Simulation summary

Calculations on cubic LaAlO3 (Pm-3m) (+0.8% biaxial strain in the (001) plane) with DFT (PBE) yield a calculated smallest direct gap of 3.513 eV. In the lab, unstrained LaAlO3 (perovskite, R-3c) shows a band gap of 5.6 eV.
Calculations on the silver copper bromide AgCuBr2 (P3m1) (+1% biaxial strain in the (0001) plane) with optB88-vdW yield a hole mass (harmonic mean over directions) of 0.702 m_e.
Calculations on CuInSe2 (R3m) (-2% uniaxial strain along [11-20]) with PET-OMat-S (machine-learned potential) yield an energy relative to the unstrained cell of 1.915 meV/atom and a uniaxial stress, positive in tension of -1.194 GPa.
Calculations on Re2SeTe3 (P3m1) with rev-vdW-DF2 yield a density of 9.445 g/cm³, a mean distance to the nearest neighbour of 2.648 Å, a lattice constant a of 3.585 Å, a lattice constant c of 13.18 Å and a mean distance from the Re site to its 6 nearest neighbours of 2.662 Å.
With Stillinger-Weber (force field), we obtain for ordered ZnS0.6Te0.4 (C2) (+1% uniaxial strain along [010]) an energy relative to the unstrained cell of 0.531 meV/atom and a uniaxial stress, positive in tension of 0.728 GPa.
Calculations on CuPt-ordered InGaAs2 (R3m) (+1.2% biaxial strain in the (0001) plane) with DFT-LDA yield a volume of 25.4 Å³/atom.
Calculations on zinc blende Sn0.5Ge0.5 (+3% biaxial strain in the (001) plane, other dimensions held) with GFN1-xTB (tight binding) (remark: without LO-TO splitting) yield a highest zone-center phonon frequency of 209 cm-1.
With DFT (PBEsol), we obtain for GeSi5 (Pm) (+3.6% shear strain between [010] and [001]) (remark: doubtful: the gap is so narrow that the bands may be crossed or inverted) a calculated band gap of 0.14 eV.